First-principles data

We ran DFT (PBEsol) on a (01-12) slab of Ti2Al2N in P-3m1 and found that its workfunction is 3.92 eV.
When the (112) surface of NbGaAl2 in I-4m2 is calculated with r2SCAN meta-GGA, the workfunction is 4.26 eV.